Calculated properties

With DFT-PBEsol, we obtain for CdNaPbSb (F4̄3m) (remark: without LO-TO splitting) a top zone-centre optical mode of 138 1/cm. Calculations on AgCl₆LaRb₂ (Fm3̄m) with DFT-PBEsol (remark: without LO-TO splitting) yield a top zone-centre optical mode of 295 1/cm. With MACE-MPA-0 (machine-learned potential), we obtain for GaMnPd₂ (I4/mmm) (remark: without LO-TO splitting) a top zone-centre optical mode of 207 1/cm. Calculations on Sc6Sn2N (P-3m1) with SevenNet-0 (machine-learned potential) (remark: without LO-TO splitting) yield a top zone-centre optical mode of 347 1/cm. Calculations on Cl₃Rb (R3̄m) with DFT-PBEsol (remark: without LO-TO splitting) yield a top zone-centre optical mode of 273 1/cm. With DFT-PBEsol, we obtain for MoPt5Cu4 (P4/mmm) (remark: without LO-TO splitting) a top zone-centre optical mode of 244 1/cm. With SevenNet-0 (machine-learned potential), we obtain for GaInSe₆Zn₃ (R3) (remark: without LO-TO splitting) a top zone-centre optical mode of 214 1/cm. With PET-OMAD-S (machine-learned potential), we obtain for La₃Pd₈Zr₃ (R3) (remark: without LO-TO splitting) a top zone-centre optical mode of 178 1/cm.